rocksalt PbS, Li$_{\mathrm{i}}$ defect, each chemical potential set to the energy per atom of the pure element by DFT-HSE06 (remark: a lower state may be missing; not checked against measurements) => formation energy with the Fermi level at midgap -0.80 eV, equilibrium charge state for a mid-gap Fermi level 1 e, E$_f$(q = +1, E$_F$ = E$_{VBM}$) -1.20 eV
interstitial N inside the layer of free-standing monolayer InSe by DFT-HSE06 (remark: such values missed their lab check) => (+1/0) defect level above the top of the valence band 0.49 eV, (+1/0) defect level below the bottom of the conduction band 1.78 eV, (+1/0) charge transition level relative to the vacuum level -5.95 eV, (0/-1) defect level above the top of the valence band 1.31 eV, (0/-1) defect level below the bottom of the conduction band 0.96 eV, (0/-1) charge transition level relative to the vacuum level -5.12 eV